Simulation summary

- aqueous [Zr(O2)2(H2O)4], distorted dodecahedral, singlet, ligand bound by 4 O; ligand, in any protonation state: peroxide: ωB97M-V/SMD//B3LYP-D4 with no outer waters lowest Wiberg bond order from Zr to the ligand's O 0.65, highest Wiberg bond order from Zr to the ligand's O 0.66, smallest WBI between Zr and a coordinated water molecule 0.27, max Wiberg BO for Zr–aqua bonds 0.29